First-principles data

r2SCAN+rVV10 predicts that Ge(100)-p(2×2) + 9.4 I/nm², adsorbed on the bare buckled-dimer surface (1.28 nm² slab cell) (remark: a rebuilt layer, which a real surface needn't reach; from a provisional projection) has a ⟨ICOHP⟩ of intact Ge–Ge back bonds, before modification, surface Ge sites taking up 1 added I of -4.94 eV and a bond-averaged ICOHP for intact back bonds from surface Ge with 1 added I to neighboring Ge, after modification of -4.79 eV.